DFT results

Task: estimate the r2SCAN meta-GGA result for the (301) surface of Fe3B2 (P4/mbm).
Answer: surface energy 2.80 J/m²

Task: estimate the r2SCAN meta-GGA result for the beta1-trinickel silicide(110) surface (nonmagnetic calculation).
Answer: surface energy 2.55 J/m²

Task: estimate the r2SCAN meta-GGA result for the (11-22) surface of Ta2Mn3Ir (P63/mmc).
Answer: surface energy 2.55 J/m²

Q: What does DFT (PBEsol) give for the La3Te4(332) surface (I-43d)?
A: The surface energy is 0.61 J/m².

Task: estimate the r2SCAN meta-GGA result for the AlAg2BS4(102) surface (I-4).
Answer: surface energy 0.48 J/m²

Q: What does r2SCAN+rVV10 give for the EuRbAsSe3(111) surface (P21/c)?
A: The surface energy is 0.37 J/m².

Q: What does r2SCAN meta-GGA give for the Ru9CoMn3(011) surface (P1)?
A: The surface energy is 2.41 J/m².

Q: What does r2SCAN meta-GGA give for the Zr5N2(201) surface (C2/c)?
A: The surface energy is 2.14 J/m².

Q: What does r2SCAN meta-GGA give for the Pt2Sc7S2(001) surface (C2/m)?
A: The surface energy is 1.12 J/m².

Task: estimate the r2SCAN meta-GGA result for the Sn3FeMn2(110) surface (Cmmm).
Answer: surface energy 1.06 J/m²

Task: estimate the r2SCAN+rVV10 result for the (001) surface of VOCl (Pmmn).
Answer: surface energy 0.12 J/m²

Task: estimate the r2SCAN meta-GGA result for the NbLiK2O4(100) surface (P21/c).
Answer: surface energy 0.30 J/m²

Q: What does RPBE give for the (101) surface of tetragonal Fe2B (I4/mcm)?
A: The surface energy is 2.37 J/m².

Q: What does r2SCAN meta-GGA give for the (001) surface of CsSm2CuSe4 (Cmcm)?
A: The surface energy is 0.40 J/m².

Task: estimate the r2SCAN meta-GGA result for the Na4O6(02-21) surface (Cc).
Answer: surface energy 0.41 J/m²

Task: estimate the r2SCAN meta-GGA result for the CdNi(331) surface (Fd-3m).
Answer: surface energy 1.23 J/m²

Task: estimate the r2SCAN meta-GGA result for the NiTmGe3(131) surface (Cmmm) (nonmagnetic calculation).
Answer: surface energy 1.07 J/m²

Q: What does r2SCAN meta-GGA give for the TiAcGe3(10-10) surface (P63/mmc)?
A: The surface energy is 1.07 J/m².

Q: What does r2SCAN meta-GGA give for the CuAg3La12Ge4S28(01-12) surface (P3) (remark: may be polar)?
A: The surface energy is 0.73 J/m².

Q: What does r2SCAN meta-GGA give for the V2ZrN(001) surface (P4/nmm)?
A: The surface energy is 1.47 J/m².

Q: What does r2SCAN meta-GGA give for the CuV2(001) surface (Immm)?
A: The surface energy is 2.29 J/m².

Q: What does r2SCAN+rVV10 give for the (100) surface of OsAl3 (P42/mnm)?
A: The surface energy is 2.08 J/m².

Q: What does r2SCAN meta-GGA give for the (20-3) surface of Sr8CeZr7O24 (P-1)?
A: The surface energy is 1.24 J/m².

Q: What does r2SCAN+U give for the TaFeSr2O6(001) surface (P21/c)?
A: The surface energy is 1.31 J/m².

Task: estimate the r2SCAN meta-GGA result for the Rh5Fe2Si(031) surface (Pbam).
Answer: surface energy 2.33 J/m²

Q: What does r2SCAN meta-GGA give for the Ga11Fe4Mn9(310) surface (Cmmm)?
A: The surface energy is 1.36 J/m².

Q: What does r2SCAN meta-GGA give for the Zr3Sc2Ge4(101) surface (Pnma)?
A: The surface energy is 1.42 J/m².

Q: What does r2SCAN meta-GGA give for the MnNbP(112) surface (Pnma)?
A: The surface energy is 1.88 J/m².

Task: estimate the r2SCAN meta-GGA result for the Mn3MoB4(012) surface (Pm).
Answer: surface energy 2.54 J/m²

Task: estimate the r2SCAN+rVV10 result for the (20-3) surface of Cs2TaNiSe4 (C2/c).
Answer: surface energy 0.27 J/m²

Q: What does r2SCAN meta-GGA give for the (0001) surface of Hf3IrCu2 (P-3m1)?
A: The surface energy is 1.81 J/m².

Q: What does r2SCAN+rVV10 give for the HgNa2SiTe4(110) surface (C2)?
A: The surface energy is 0.23 J/m².